First-principles data

1. Na3LiSn2O6 in P1: r2SCAN (remark: doubtful: the cell and its end members may not have kept one structure) formation energy referenced to the C2/c phases of Na2SnO3 and Li2SnO3 17.41 meV atom⁻¹